An O atom (bonded to 2 Ga and 2 Zn; 3.01 Å from the defect) at interstitial H (charge -1; as H on metal; nearest metals In at 1.8 Å, Ga at 2.7 Å, Zn at 2.9 Å, Ga at 2.9 Å and In at 2.9 Å) in non-crystalline InGaZnO$_4$ formed by cooling at 3 kelvin per picosecond was studied in LAK on r2SCAN geometries (remark: such values missed their lab check; a learned potential made the glass; usually not the lowest form at this charge; includes a lasting rearrangement of the glass), where its ¹⁷O quadrupolar coupling constant C_Q equals -2.70 MHz.